crystal & case & method & remark & soft-mode frequency ωs in the a direction [cm^-1] & soft TO mode frequency for E ∥ b [cm^-1] & soft-mode frequency (E ∥ c) [cm^-1] & fraction of the a-axis ionic permittivity due to the soft mode & relative weight of the soft mode in the phonon part of the permittivity (E ∥ b) & relative contribution of the soft mode to the lattice dielectric constant along c \\
\hline
SrTiO3 perovskite with 2 Ta on Ti sites and 1 strontium vacancy per 4 f.u. & stress-free C2 cell, most stable ordering found, pseudocubic frame with a ≤ b ≤ c & DFT (PBEsol) & the same calculation in r2SCAN+rVV10 missed its lab check; the cell is polar, so this may be a frozen ferroelectric's response; omits the quantum motion that keeps real SrTiO3 non-polar & 29 & 43 & 63 & 0.50 & 0.35 & 0.10 \\
SrTiO3 in the perovskite structure with 1 La and 1 Al substituting for Sr and Ti, respectively, per 4 f.u. & most stable of the configurations considered, (110) layer under +2% equibiaxial strain, sp. gr. P1, a ≤ b (pseudocubic) & DFT (PBEsol) & the same calculation in r2SCAN+rVV10 missed its lab check; functionals disagree on how polar it is; for one orientation of the dopants; the cell is polar, so this may be a frozen ferroelectric's response; r2SCAN+rVV10 missed a lab check of how strain shifts anatase's soft mode; omits the quantum motion that keeps real SrTiO3 non-polar & 81 & 108 & 103 & 0.32 & 0.14 & 0.25 \\
Y/Ta co-substituted anatase TiO2 with 1 Y and 1 Ta on the Ti sublattice per 8 f.u. & stress-free P1 structure, lowest-energy arrangement identified, parent anatase axes, a ≤ b & DFT-LDA & the same calculation in r2SCAN+rVV10 missed its lab check; the cell is polar, so this may be a frozen ferroelectric's response & 147 & 30 & 267 & 0.12 & 0.46 & 0.22 \\
periodic stack of TiO2 and SnO2 (100) layers sharing one rutile lattice & 1 and 1 cation planes in turn, stress-free, space group Cmm2, the ideal rutile cell's axes & DFT (PBEsol) & the same calculation in r2SCAN+rVV10 missed its lab check; undoped rutile TiO2 comes out much too soft & 231 & 231 & 140 & 0.33 & 0.33 & 0.43 \\